Computed values

## CH3CH2C(O)CHCCHCHCH* + O* -> CH3CHC(O)CHCCHCHCH* + OH* on Ru (0001)
optB88-vdW//rev-vdW-DF2 results
remark: not checked against measurements
reaction energy with each species adsorbed separately: 0.19 eV

## MoF5* + B* → MoF4* + BF* on Mo(110) (23.2 B/nm² precoverage), 1.12 nm² cell
r2SCAN+rVV10//rev-vdW-DF2 results
remark: this method puts whole depositions too far uphill; a ligand has nearly left the adsorbed molecule; an adsorbed state may be short-lived
reaction energy with each species adsorbed separately: -1.21 eV